DFT results

| Compound | Space group | Functional | Remark | Result |
|---|---|---|---|---|
| Sr3ZnAl | Cmcm | r2SCAN+rVV10 | metallic, and in good metals electrons carry most of the heat | Pugh ratio (K/G) 1.47; speed of sound (longitudinal) 3.56 km/s; transverse speed of sound 2.13 km/s; Debye sound velocity v$_D$ 2.35 km/s; θ$_D$ 215 K; amorphous limit of the lattice thermal conductivity 0.41 W/(m K) |
| PuHCl | R-3m | r2SCAN+rVV10 | - | volume 19.9 Å³/atom |